Calculated properties

Calculations on InGaGe2O7 [Imma] with r2SCAN+D3(BJ) yield an electron effective mass of 0.23 m0. Calculations on Sr4SeTe2S [Cmmm] with r²SCAN yield an electron effective mass of 0.36 m0. With PBEsol+D3, we obtain for Na2AuH5 [I4mm] an electron effective mass of 0.44 m0. Calculations on Hg2Zn3STe4 [R3m] with HSE06 yield an electron effective mass of 0.07 m0.